Simulation summary

We ran PBEsol-1/2 on O 2p and S 3p on Cd2OS (Pna21) (shells: O 2p S 3p) and found that its difference between the direct and fundamental band gaps (PBEsol-1/2 on O 2p and S 3p) is 0.00 eV.